We ran r2SCAN on LiScPtSi (#216) (biaxial ε_∥ = -2%, (001) plane) and found that its volume is 14 Å³ per atom.